The (100) facet of UCuPO in P4/nmm, #129 (7.4 Å thick) was studied in DFT (PBEsol), where its workfunction equals 3.70 eV.
When V (bcc, Im-3m) is measured, the work function is 4.3 eV (photoelectric emission). Within r2SCAN+D3(BJ), the (111) facet of body-centered cubic vanadium (16.2 Å thick) is found to have a workfunction of 3.86 eV.
Within hybrid DFT (HSE06), the (101) facet of YNi₂Cu₄ in I4/mmm, #139 (11.3 Å thick) is found to have a workfunction of 4.45 eV.
A (100)-oriented film of BaPtGa₃ (ca. 11 Å thick) was studied in DFT (r2SCAN), where its workfunction equals 3.53 eV.
Within DFT (PBEsol), the (101) facet of Sc₄ZrPd₅ in P4/mmm, #123 (9.5 Å thick) is found to have a workfunction of 3.76 eV.
Within vdW-DF-C09, the (010) surface of Ta2W4Mo in Cm (9.0 Å film) is found to have a workfunction of 4.45 eV.
The (100) facet of SrAgAl₂Si in Imm2, #44 (4.2 Å thick) was studied in DFT (PBEsol), where its workfunction equals 3.52 eV.
The (10-10) facet of Mg₃Y₃Zn₂Al in P-62m, #189 (19.7 Å thick) was studied in r2SCAN+SOC, where its workfunction equals 3.19 eV.
Within optB86b-vdW, a (10-10)-oriented film of PdAuSb₂ (ca. 15 Å thick) is found to have a workfunction of 4.70 eV.
The (001) facet of Zr₂RhNi₆ in C2/m, #12 (18.0 Å thick) was studied in DFT-LDA, where its workfunction equals 4.75 eV.
The (001) facet of Pd₅S₂ in C2/c, #15 (10.7 Å thick) was studied in hybrid DFT (HSE06), where its workfunction equals 5.29 eV.
Within DFT (r2SCAN), the (010) surface of Ca3Ga4Al2 in C2/m (6.6 Å film) is found to have a workfunction of 3.68 eV.